First-principles data

O vacancy near the interface of monoclinic-phase ZrO2(001) on an amorphous SiO2 layer, z = 0.6 Å into a-SiO2 (z = 0 at interface 1), bonding neighbors: 1 Si, 1 Zr by HSE06 hybrid DFT (remark: one site in one model; a metastable level; this method missed its lab check) -> defect level (+2/+1) measured from the valence band edge of monoclinic ZrO2 4.48 eV, E_CBM(monoclinic ZrO2) − ε(+2/+1) 0.73 eV, Fermi level above the amorphous SiO2 VBM at which charge states +2 and +1 have equal formation energy 5.02 eV, Ec − E(+2/+1), amorphous SiO2 2.45 eV, defect level (+1/0) measured from the valence band edge of monoclinic ZrO2 3.97 eV, E_CBM(monoclinic ZrO2) − ε(+1/0) 1.24 eV